DFT results

Crystal & System & Method & Remark & Result \\
\hline
cubic ZnS:Br (F-43m) with Br_S on 3.12% of S sites, 8.0×10²⁰ cm⁻³ & periodic dopants in charge state q = 0, undoped lattice parameters from r2SCAN, w/o SOC & r²SCAN & not checked against measurements & electron–dopant scattering potential (rms matrix element × cell volume) for states 0.58 Å⁻¹ apart and 1.17 eV from the band edge 28 eV Å³ \\
2H-phase MoSe$_2$ (P63/mmc) with 4.17% Re-for-Mo substitution (dopant concentration 6.7×10²⁰ cm⁻³) & layered bulk, neutral dopants in a periodic supercell, undoped r2SCAN+rVV10 lattice parameters, without SOC & LAK on r2SCAN+rVV10 geometries & not checked against measurements & electron–dopant scattering potential (rms matrix element × cell volume) for states 0.63 Å⁻¹ apart and 0.01 eV from the band edge 21 eV Å³ \\